First-principles data

Task: estimate the DD-PBE0 on HSE06 geometries result for a complex of F replacing O and Y replacing Zr in monoclinic zirconium oxide (charge +1, spin 1/2, on the O site with 3 Zr at a mean 2.09 Å, about C1 symmetry, nucleus: Zr with 7 O at 2.06 to 2.27 Å, 4.3 Å from the atom with the most spin) (remark: the isotropic part is numerically unsure by about 3 MHz; the isotropic part lacks core polarization).
Answer: isotropic hyperfine parameter a for zirconium-91 -1.71 MHz